First-principles data

| Compound | Space group | Functional | Result |
|---|---|---|---|
| CeOs4B4 | P42/n, #86 | DFT (PBE) | E_form -0.41 eV/atom |
| KIr4Zn2P2 | P4/mmm, #123 | r2SCAN meta-GGA | volume 17.2 Å³/atom |
| Si3(BO3)4 | P-43m, #215 | DFT (PBE) | density ρ 1.50 g/cm^3; energy above the convex hull of competing phases 61 meV per atom; cohesive energy of the solid 6.51 eV/atom |
| CrRuO4 | Cmmm | r²SCAN+U | volume 10.1 Å³/atom |